Computed values

- monoclinic ZrO2, complex of a vacant oxygen site and a gallium dopant on a zirconium site, charge 0, spin 1/2, on the O site with 3 Zr at a mean 2.09 Å, about C1 symmetry, nucleus: Zr with 6 O at 2.04 to 2.26 Å, with the most spin: PBEsol on HSE06 geometries (remark: not checked against measurements; this charge is never the stable one) quadrupole coupling eQVzz/h of ⁹¹Zr -57.1 MHz
- HfZrO4 (Pc), C on O's site next to C on O's site, polar orthorhombic phase, Hf and Zr in alternate (001) planes, charge +1, spin 1/2, on the O site with 2 Hf and 2 Zr at a mean 2.19 Å and the O site with 2 Hf and 2 Zr at a mean 2.19 Å, about C1 symmetry, nucleus: Zr with 5 O at 2.04 to 2.25 Å and 2 C at 2.24 to 2.27 Å, 2.24 Å from the atom with the most spin: PBEsol on HSE06 geometries (remark: not checked against measurements; this charge is never the stable one; the sign means little, as η is near 1) quadrupole coupling eQVzz/h of ⁹¹Zr 32.9 MHz